| formula | symmetry | system | functional | remark | result |
|---|---|---|---|---|---|
| monoclinic ZrO2 | P21/c | carbon dopant on an oxygen site, three-coordinate oxygen site, defect charge -2 | HSE06 | - | minimum carbon–oxygen separation r_min 2.67 angstrom; C–O stretching force constant for the nearest O atom 4.8 eV/Å²; 2nd shortest C-O interatomic distance around C 2.69 angstrom; k_stretch(C–O) for the 2nd closest O atom to C 5.1 eV/Å² |
| hexagonal NbN | P-6m2 | rhodium diffusing by the vacancy mechanism, N sublattice, paired with V_N, rich limits at the elemental references or the onset of spontaneous vacancy formation, other compounds not considered | RPBE on r²SCAN geometries | the same calculation in r2SCAN missed its lab check; an upper bound; diffusion in real samples may be far faster | activation energy for diffusion including vacancy formation in the niobium-rich limit 4.06 eV; activation energy for diffusion including vacancy formation in the nitrogen-rich limit 5.97 eV |
| cubic Y2O3 | Ia-3 | Fe on Y's site, on the Y site with 6 O neighbours at a mean 2.28 Å, net spin 3 μB at charge +2 and 4 μB at charge +1 | r2SCAN | a lower electronic state was found; the carrier changes its orbital on the way; from an extrapolated curve; such barriers missed their lab check, and real ones can be far lower | non-radiative electron-capture barrier by Marcus theory, starting from charge state +2 1.98 eV |
| rutile TiO2 | P42/mnm | titanium monovacancy, net magnetization 1 μB (q = -3), 0 μB (q = -4) | HSE06 | one charge is never the lowest (negative U); an unsure charge correction; depends on the cell's size; from an extrapolated curve; such values missed their lab check | ΔE_rel at q = -3, initial geometry q = -4 1.37 eV; SHR in charge state -3, from the geometry of charge state -4 39 |